Calculated properties

Task: estimate the hybrid DFT (HSE06) result for Zn2Cr3O8 (space group P63mc).
Answer: calculated minimum vertical gap between the valence and conduction bands 1.97 eV

Task: estimate the hybrid DFT (HSE06) result for BaSr2CaCl8 (space group Pmmm).
Answer: calculated minimum vertical gap between the valence and conduction bands 6.59 eV and calculated Eg^SOC 6.59 eV